C16H24N2NiO10S2 (space group P-1, No. 2) by HSE06 hybrid DFT -> calculated direct gap Eg^dir 3.91 eV
Zn2Sr2AsP2 (space group C2/m, No. 12) by r2SCAN meta-GGA -> calculated direct gap Eg^dir 0.35 eV
NaSeO2Br (space group P21/m, No. 11) by HSE06 hybrid DFT -> calculated direct gap Eg^dir 3.10 eV, calculated E_gap with SO coupling 2.58 eV
Rb2CuAuBr2Cl4 (space group I4/mmm) by HSE06 hybrid DFT -> calculated direct gap Eg^dir 0.67 eV, calculated E_gap with SO coupling 0.62 eV, calculated SOC-corrected minimum direct gap 0.72 eV
VBaF5 (space group C2/c, No. 15) by r2SCAN+U -> calculated direct gap Eg^dir 1.91 eV
V2O3F2 (space group P-1, No. 2) by HSE06 hybrid DFT -> calculated direct gap Eg^dir 2.31 eV
PaBaKO4 (space group I4mm, No. 107) by HSE06 hybrid DFT -> calculated direct gap Eg^dir 5.27 eV, calculated E_gap with SO coupling 4.80 eV, calculated SOC-corrected minimum direct gap 4.86 eV
CoMnTiSi (space group F-43m, No. 216) by r2SCAN meta-GGA -> calculated direct gap Eg^dir 0.69 eV
ZrLaSbO6 (space group P312, No. 149) by r2SCAN meta-GGA -> calculated direct gap Eg^dir 3.98 eV, calculated E_gap with SO coupling 3.98 eV
C8H24InPSi2 (space group P-1) by HSE06 hybrid DFT -> calculated direct gap Eg^dir 5.05 eV, calculated E_gap with SO coupling 5.02 eV
C4H8BrNO2 (space group P212121) by HSE06 hybrid DFT -> calculated direct gap Eg^dir 5.87 eV, calculated E_gap with SO coupling 5.74 eV, calculated SOC-corrected minimum direct gap 5.74 eV
K2UPuTe4 (space group P2/m) by HSE06 hybrid DFT -> calculated direct gap Eg^dir 0.83 eV
PbCdCoO4 (space group Imma) by HSE06 hybrid DFT -> calculated direct gap Eg^dir 0.98 eV, calculated E_gap with SO coupling 0.93 eV
KSrTbWO6 (space group F-43m) by HSE06 hybrid DFT (remark: 4f levels left out) -> calculated direct gap Eg^dir 3.99 eV, calculated E_gap with SO coupling 3.85 eV, calculated SOC-corrected minimum direct gap 3.85 eV
C7H14N4O5S (space group P1) by HSE06 hybrid DFT -> calculated direct gap Eg^dir 5.04 eV, calculated E_gap with SO coupling 4.85 eV
GeSiON2 (space group Cm) by r2SCAN meta-GGA -> calculated direct gap Eg^dir 4.21 eV